Simulation summary

Crystal  System  Functional  Remark  Barrier to migrate 10 Å from its lowest site [eV]
Ag atom inserted into amorphous SiOCN containing 11% H  charge +1, mean over cells  r2SCAN+rVV10 on r2SCAN geometries  not checked against measurements; the glass is a bond-switching model  0.91
excess Ir atom in non-crystalline GeSe  charge 0, mean over cells  PBEsol on r2SCAN geometries  not checked against measurements; a learned potential made the glass; charge or spin leaves the guest in some cells; a saddle is unconfirmed; a lower path may be missing  2.44
excess Rh atom in non-crystalline CaMgSi2O6  charge +1, mean over cells  HSE06 on r2SCAN geometries  not checked against measurements; a learned potential made the glass; a lower path may be missing  2.02
an extra Tl atom in porous organosilicate glass (SiCOH) with two methyl groups to three Si  charge +1, mean over cells  DD-PBE0 on r2SCAN geometries  not checked against measurements; the glass is a bond-switching model; a saddle is unconfirmed  0.34
excess Ti atom in non-crystalline HfSiO4  charge +3, mean over cells  HSE06 on r2SCAN geometries  not checked against measurements; a learned potential made the glass  2.44
excess Rh atom in non-crystalline As2Se3  charge 0, mean over cells  HSE06 on r2SCAN geometries  not checked against measurements; a learned potential made the glass; a lower path may be missing; the guest binds to a flaw of the glass in some cells  2.01
an extra Ag atom in amorphous HfO2  charge +1, mean over cells  PBEsol on r2SCAN geometries  not checked against measurements; a learned potential made the glass; a lower path may be missing; the glass settles at the lowest site, which raises the barrier  2.55
an extra Zr atom in amorphous InGaZnO4  charge +4, mean over cells  HSE06 on r2SCAN geometries  not checked against measurements; a learned potential made the glass; a lower path may be missing  4.05
excess Ni atom in non-crystalline La2Hf2O7  charge +1, mean over cells  HSE06 on r2SCAN geometries  not checked against measurements; a learned potential made the glass  1.29
Si-rich a-SiN:H (13% H) containing one added Ti atom  charge +1, mean over cells  DD-PBE0 on r2SCAN geometries  not checked against measurements; the glass is a bond-switching model  3.05
excess Ni atom in non-crystalline GeSe  charge 0, mean over cells  r2SCAN+rVV10 on r2SCAN geometries  not checked against measurements; a learned potential made the glass  1.33
excess Ni atom in non-crystalline Al2SiO5  charge 0, mean over cells  DD-PBE0 on r2SCAN geometries  not checked against measurements; a learned potential made the glass; an electronic state is unsure  1.75
excess Co atom in non-crystalline ZrO2  charge +1, mean over cells  r²SCAN  not checked against measurements; a learned potential made the glass  2.11
excess Ni atom in non-crystalline Si4O5N2  charge +1, mean over cells  PBEsol on r2SCAN geometries  not checked against measurements; a learned potential made the glass  2.06
excess Ge atom in non-crystalline InGaZnO4  charge +4, mean over cells  r²SCAN  not checked against measurements; a learned potential made the glass; a lower path may be missing; charge or spin leaves the guest in some cells  4.03
an extra Ni atom in amorphous MgSiO3  charge 0, mean over cells  DD-PBE0 on r2SCAN geometries  not checked against measurements; a learned potential made the glass; an electronic state is unsure  1.33
excess La atom in non-crystalline CaMgSi2O6  charge +3, mean over cells  r2SCAN+rVV10 on r2SCAN geometries  not checked against measurements; a learned potential made the glass; a lower path may be missing  3.84
excess La atom in non-crystalline ZrO2  charge +3, mean over cells  DD-PBE0 on r2SCAN geometries  not checked against measurements; a learned potential made the glass; a lower path may be missing  6.09
excess Ir atom in non-crystalline MgAl2O4  charge 0, mean over cells  HSE06 on r2SCAN geometries  not checked against measurements; a learned potential made the glass; a lower path may be missing  2.53
Mn_i in CDO (SiCOH), CH3/Si = 2/3  charge 0, mean over cells  PBEsol on r2SCAN geometries  not checked against measurements; the glass is a bond-switching model  1.87
an extra Co atom in amorphous SiOₓ with x = 1.75  charge +1, mean over cells  HSE06 on r2SCAN geometries  not checked against measurements; the glass is a bond-switching model  0.77
excess Ni atom in non-crystalline ZrSiO4  charge +2, mean over cells  r2SCAN+rVV10 on r2SCAN geometries  not checked against measurements; a learned potential made the glass  1.96
excess Pt atom in non-crystalline Si2N2O  charge 0, mean over cells  HSE06 on r2SCAN geometries  not checked against measurements; a learned potential made the glass; the guest binds to a flaw of the glass in some cells  3.03
one extra Ag atom in carbon-doped silicon oxide (SiCOH) with a 1:3 methyl-to-Si ratio  charge 0, mean over cells  DD-PBE0 on r2SCAN geometries  not checked against measurements; the glass is a bond-switching model; a lower path may be missing  0.53